Calculated properties

formula & symmetry & theory & mass density [g/cm³] & energy above the convex hull of competing phases [meV per atom] & energy of cohesion [eV atom⁻¹] \\
\hline
AsCrS4 & P2/c & PBE & 3.06 & 85 & 3.53 \\